When a slab model of the antipolar orthorhombic Pbca ZrO$_{2}$ (001) surface (free-standing, 6 cation layers) (indexed on a 10.1 × 5.3 × 5.1 Å cell, at +3% biaxial strain, bare) is calculated with r²SCAN+rVV10 (remark: not checked against measurements; it may have no barrier to the lower form; only metastable), the average bond length of 4-fold coordinated surface O is 2.29 Å and the average q$_{Bader}$ of surface O bound to 4 cations is -1.39 e.